First-principles data

1. rutile titanium(IV) oxide, substitutional Ga on the Ti site (GaTi), Δμ_i = 0 for all elements, relative to the elemental phases: r2SCAN with HSE06 band edges (remark: not checked against measurements) defect formation energy at mid-gap 4.62 eV, ground-state defect charge for E_F − E_V = E_g/2 -1 e
2. α-trisilicon tetranitride, substitutional S on the N site (SN), Wyckoff 6c, CN = 3 (Si), d_avg = 1.73 Å, μ_i = μ_i(elemental phase): rev-vdW-DF2 with HSE06 band edges (remark: not converged with the cell's size; not checked against measurements) defect formation energy at mid-gap 4.13 eV, ground-state defect charge for E_F − E_V = E_g/2 1 e
3. monoclinic hafnium(IV) oxide in P21/c, substitutional vanadium on the Hf site, Δμ_i = 0 for all elements, relative to the elemental phases: r2SCAN with HSE06 band edges (remark: not checked against measurements) defect formation energy at mid-gap 4.30 eV, ground-state defect charge for E_F − E_V = E_g/2 -1 e
4. gallium monophosphide, substitutional Si on the P site (SiP), Δμ_i = 0 for all elements, relative to the elemental phases: rev-vdW-DF2 with HSE06 band edges (remark: not checked against measurements) defect formation energy at mid-gap 1.25 eV, ground-state defect charge for E_F − E_V = E_g/2 -1 e